DFT results

Calculations on NbVCAs (No. 164) with DFT-r2SCAN yield a Nb 4d electron count per atom (filled states) of 4.1, an occupied Nb 4d band centre relative to E_F of -3.83 eV, a V 3d electron count per atom (filled states) of 3.9, an occupied V 3d band centre relative to E_F of -2.84 eV, a C 2p electron count per atom (filled states) of 3.3 and an occupied C 2p band centre relative to E_F of -4.62 eV.